First-principles data

tetragonal ordered BaSe0.8Te0.2 (I4/m, no. 87); DFT-HSE06; formation energy: -2.23 eV per atom
hexagonal CuHfSn (P6_3mc, no. 186); DFT-r2SCAN; resistivity from phonons at 300 K (in the basal plane): 62.88 μΩ cm; resistivity from phonons at 300 K (along c): 16.00 μΩ cm; electron-phonon coupling constant λ: 0.287; electrons' mean free path at 300 K: 7.731 nm
rhombohedral Na2PbCdCl6 (R3, no. 146); DFT-PBEsol; mean electronic relative permittivity: 3.506; long-wavelength refractive index (mean over directions): 1.873; birefringence (extraordinary less ordinary index): 0.008
rock-salt ScS (Fm-3m), -0.75% uniaxial strain along [001]; DFT-PBEsol; density of states within about 0.2 eV of the Fermi level: 0.500 states/eV per atom; mean Fermi velocity: 7.585 10⁵ m/s; energy relative to the unstrained cell: 0.861 meV/atom; uniaxial stress, positive in tension: -2.172 GPa
trigonal YPd2ZnGa2 (P-3m1, no. 164); DFT-PBEsol; formation energy: -0.70 eV per atom
WZ aluminum arsenide, at 1 gigapascals; DFT-r2SCAN; lattice constant a: 3.987 Å; lattice constant c: 6.559 Å; density: 3.747 g/cm³; mean distance to the nearest neighbour: 2.445 Å; shortest distance from As to its first shell of neighbours: 2.445 Å; longest distance from As to its first shell of neighbours: 2.455 Å [measured: AlAs (cubic, F-43m) at ambient pressure: density = 3.76 g/cm³ (300 K)]
Ge3Si3C2 (R3m); MACE-MPA-0 (machine-learned potential); lowest optical phonon at the zone centre (negative if imaginary): 63.47 cm⁻¹
rhombohedral NaLaIn2Cl6 (R3, no. 146); DFT-PBEsol (remark: doubtful); mean electron effective mass: 6.46 electron masses
tetragonal Ca4HgO5 (I4/m, no. 87); DFT-HSE06; mean electron effective mass: 0.43 electron masses
B4P2NSb (P-4m2); rev-vdW-DF2; lowest optical phonon at the zone centre (negative if imaginary): -248.9 cm⁻¹
trigonal LaSc2Al3N6 (P3m1, no. 156); DFT-r2SCAN; formation energy: -1.47 eV per atom
hexagonal Ca3SeC3 (P-6m2, no. 187), biaxially strained by +1% in the (0001) plane; DD-RSH-CAM; calculated band gap: 2.38 eV
tetragonal Cd4S2SeTe (I-42m, no. 121); SevenNet-l3i5 (machine-learned potential); lowest optical phonon at the zone centre (negative if imaginary): 44.40 cm⁻¹
monoclinic KTl2InBr4 (P2/m, no. 10), -2.4% biaxial strain parallel to (100), zero out-of-plane strain; DFT-r2SCAN; energy relative to the unstrained cell: 5.404 meV/atom; mean in-plane stress, positive in tension: -1.033 GPa
YRu2Cu2C (P4/mmm); BLYP; density of states within about 0.2 eV of the Fermi level: 0.690 states/eV per atom
rhombohedral Ca2AuAs (R3m, no. 160), at the lattice parameters of Ba2AuAs; SCAN0; calculated smallest direct gap: 2.442 eV